ZnF2(110), reaction Zn* + 2 F* → Zn vacancy + ZnF2(g) at a top Zn atom (originally bonded to 5 F), 1.65 nm² cell; rev-vdW-DF2//r²SCAN+rVV10 (remark: not checked against measurements); desorption energy of the etch product 3.09 eV
MgCl₂(10-14), reaction Mg(CF3COO)2* → Mg vacancy + Mg(CF3COO)2(g) at a top Mg atom (originally bonded to 5 Cl), 1.56 nm² cell; HSE06-D3(BJ)//r²SCAN+rVV10 (remark: not checked against measurements); desorption energy of the etch product 3.13 eV
F-covered amorphous HfO₂ (6.7 F atoms/nm²), reaction HfH2* + 2 F* → Hf vacancy + HfH2F2(g) at a top Hf atom (originally bonded to 5 F and 1 O), 1.19 nm² cell; ωB97M-V//r²SCAN+rVV10 (remark: not checked against measurements; one patch of a glass that a learned potential made; the surface is metastable, as it has a lower form); desorption energy of the etch product 4.62 eV
HfF₄(100) with a single extra HfF₄ formula unit, reaction Hf(py)* + 4 F* → HfF4(py)(g) (py = pyridine) at the added Hf atom (originally bonded to 6 F), 1.52 nm² cell; rev-vdW-DF2//r²SCAN+rVV10 (remark: not checked against measurements); desorption energy of the etch product 1.85 eV